First-principles data

When ZrMoO<sub>5</sub> (zirconium molybdenum oxide) (I4mm) (at 8 GPa) is calculated with DFT-PBEsol, the volume strain ε<sub>V</sub> is -6.462 %. When YNbO<sub>4</sub> (yttrium niobium oxide) (P-4m2) (at 4 GPa) is calculated with DFT-PBE, the volume strain ε<sub>V</sub> is -2.401 %. We ran DFT-PBEsol on L10 CoNi (P4/mmm) (at 5 GPa) and found that its volume strain ε<sub>V</sub> is -2.021 %. We ran DFT-PBE on La4N2O3 (P-6m2) (at 3 GPa) and found that its volume strain ε<sub>V</sub> is -2.655 %.